Computed values

amorphous gallium-zinc oxide (2:1 Ga:Zn), O atom (bonded to 1 Ga and 2 Zn; 2.96 Å from the defect) at interstitial H (charge -1; as a hydroxyl; nearest metals Ga at 2.4 Å, Zn at 2.5 Å, Ga at 2.7 Å, Zn at 2.8 Å and Ga at 2.9 Å) | r2SCAN meta-GGA (remark: not checked against measurements; a learned potential made the glass; metals trap two of the electrons; includes a lasting rearrangement of the glass; without the cell's charged background, about 0.2 eV higher per unit of positive charge; with the core hole its sign may differ) | O 1s BE shift (initial state only) vs. mean O BE of the defect-free film -0.57 eV | initial-state ΔBE(O 1s) vs. the same atom without the defect 0.06 eV
amorphous SiO_x (x = 1.5) in a supercell of composition Si44O66, reaction Si-O + H2 → Si-H + H-O of one molecule with one Si-O bond, at one 1.66 Å bond picked for a low transition state, with the attacked Si bonded to 2 O and 2 Si, and the leaving O to 2 Si at an angle of 147° to the bond | rev-vdW-DF2 on r2SCAN+rVV10 geometries (remark: the same calculation in r2SCAN+rVV10 missed its lab check on reaction energies; the glass is a bond-switching model) | reaction energy relative to the gas-phase molecule and the pristine glass (negative = exothermic) 1.04 eV